Computed values

When WRh$_{3}$ (space group P6$_{3}$/mmc, no. 194) (+2% biaxial strain in the (0001) plane) is calculated with DFT-PBE (remark: doubtful), the ΔE vs. the undeformed cell is 16.59 meV/atom.
We ran GFN1-xTB (tight binding) on Co$_{3}$Ni$_{2}$Si$_{10}$ (space group C2/m, no. 12) (+2% uniaxial strain along [010], other dimensions held) and found that its ΔE vs. the undeformed cell is 3.468 meV/atom and its tension-positive uniaxial stress is 3.564 GPa.
We ran SevenNet-l3i5 (machine-learned potential) on MoCr3 (space group Cmmm) (+2% uniaxial strain along [010]) and found that its ΔE vs. the undeformed cell is 2.733 meV/atom and its tension-positive uniaxial stress is 3.502 GPa.
When Ge$_{7}$Si$_{3}$ (space group R3m, no. 160) (-1% uniaxial strain along [11-20]) is calculated with PET-OMAD-S (machine-learned potential), the ΔE vs. the undeformed cell is 0.827 meV/atom and the tension-positive uniaxial stress is -1.181 GPa.
When MgCd$_{2}$O$_{3}$ (space group P$\bar{3}$m1, no. 164) (+2% biaxial strain in the (0001) plane, other dimensions held) is calculated with DFT-PBEsol, the ΔE vs. the undeformed cell is 8.748 meV/atom and the half-trace of the in-plane stress tensor (compression negative) is 5.920 GPa.
We ran PET-OMAD-S+D3(BJ) (machine-learned potential) on Mg$_{7}$ZnO$_{8}$ (space group Cmmm, no. 65) (-2.25% uniaxial strain along [100], other dimensions held) and found that its ΔE vs. the undeformed cell is 5.329 meV/atom and its tension-positive uniaxial stress is -8.449 GPa.
We ran DFT-PBE on cubic KTaO$_{3}$ (+2.4% biaxial strain in the (111) plane, other dimensions held) and found that its ΔE vs. the undeformed cell is 19.60 meV/atom and its half-trace of the in-plane stress tensor (compression negative) is 9.683 GPa.
When In$_{3}$AlP$_{2}$As$_{2}$ (space group Cm, no. 8) (+4.5% biaxial strain in the (100) plane, other dimensions held) is calculated with DFT (LDA), the ΔE vs. the undeformed cell is 46.83 meV/atom and the half-trace of the in-plane stress tensor (compression negative) is 6.047 GPa.
We ran PET-OMat-S (machine-learned potential) on WGeSi (space group I4mm) (-1% biaxial strain in the (001) plane) and found that its ΔE vs. the undeformed cell is 4.050 meV/atom and its half-trace of the in-plane stress tensor (compression negative) is -4.508 GPa.
When Cd$_{2}$STe (space group P$\bar{4}$m2, no. 115) (+1.5% biaxial strain in the (110) plane, other dimensions held) is calculated with PET-OMat-S (machine-learned potential), the ΔE vs. the undeformed cell is 3.741 meV/atom and the half-trace of the in-plane stress tensor (compression negative) is 1.246 GPa.
We ran DFT-PBEsol on Ru$_{2}$Rh$_{3}$Co$_{3}$ (space group P3m1, no. 156) (+2% biaxial strain in the (0001) plane) (remark: doubtful) and found that its ΔE vs. the undeformed cell is 16.55 meV/atom.
When a sheet of WS$_{2}$ (+1% biaxial strain in its plane) is calculated with DFT-PBEsol, the ΔE vs. the undeformed cell is 2.998 meV/atom and the mean normal membrane stress (tension positive) is 1.796 N/m.
We ran PET-MAD-S 1.6 (machine-learned potential) on Si (space group C2/m, no. 12) (+3.6% uniaxial strain along [100], other dimensions held) and found that its ΔE vs. the undeformed cell is 11.69 meV/atom and its tension-positive uniaxial stress is 4.810 GPa.
We ran PET-OMAD-S (machine-learned potential) on HfPtSi (space group Pnma, no. 62) (+1% biaxial strain in the (001) plane) and found that its ΔE vs. the undeformed cell is 3.160 meV/atom and its half-trace of the in-plane stress tensor (compression negative) is 3.149 GPa.
When zinc-blende InAs (space group F$\bar{4}$3m, no. 216) (+3% biaxial strain in the (110) plane, other dimensions held) is calculated with SevenNet-l3i5 (machine-learned potential), the ΔE vs. the undeformed cell is 17.72 meV/atom and the half-trace of the in-plane stress tensor (compression negative) is 2.991 GPa.
We ran rigid-ion Morse (force field) on Mg$_{6}$ZnO$_{7}$ (space group R$\bar{3}$m, no. 166) (-2.25% biaxial strain in the (10-10) plane, other dimensions held) and found that its ΔE vs. the undeformed cell is 13.24 meV/atom and its half-trace of the in-plane stress tensor (compression negative) is -10.56 GPa.